At the HSE06, corrected for spin-orbit coupling level, Ba3ZnSb2O9 (P63/mmc) shows an E_form of -2.13 eV/atom.